First-principles data

monoclinic hafnium(IV) oxide in P21/c, monoclinic, pair made of substitutional Ti on the Hf site and interstitial O (Ti_Hf–O_i), charge state -1, total spin 1/2, approximate point group C1 by DD-PBE0 on HSE06 geometries (remark: this charge is never the stable one) => net spin on all the Hf atoms -0.04 electrons, net spin on all the O atoms 1.04 electrons, net spin on all the Ti atoms 0.00 electrons